Within r2SCAN + T-matrix and Boltzmann transport, Cu on Ga's site in zinc-blende GaP (space group F-43m) (charge -2, no free-carrier scattering, 1e20 defects/cm³) (remark: this method missed its lab check on dopants that give free carriers; the defect's scattering is probably a little low; the change in the bonds probably reaches beyond the atoms calculated) is found to have a lattice contribution to the thermal conductivity at 200 K of 130 W/mK, a lattice contribution to the thermal conductivity at 400 K of 61.5 W/mK and a lattice contribution to the thermal conductivity at 600 K of 38.6 W/mK.